Simulation summary

r²SCAN run on an extra Ar atom in amorphous W2N, mean over cells (remark: not checked against measurements; a site's energy may be too low, if the glass itself settled; a cell of the glass isn't fully settled; a most stable site has a host atom moved to another place, and a lower one may have been missed; a learned potential made the glass) finished: zero-point correction to the solution energy at the most stable site (from Ar gas) = 0.04 eV